V7Rh6 (space group R-3m) | r²SCAN (remark: doubtful) | formation energy per atom -0.23 eV atom⁻¹